DFT results

[PET-OMat-S (machine-learned potential)] PdNi4Cu4In3 (space group P3m1): wavenumber of the lowest-lying optical phonon at the Brillouin zone centre (negative if imaginary) = 38.65 cm^-1
[DFT-PBEsol] Mg1 P2 Tl2 (space group P63/mmc, #194): E_f = -0.05 eV per atom
[MS2] C2 Ga4 S1 Se1 (space group I-4, #82): E_f = -0.08 eV per atom
[DFT-r2SCAN] C3 Nb5 S6 Ta1 (space group Cm, #8): N(E) within ~0.4 eV of E_F = 0.271 states/eV per atom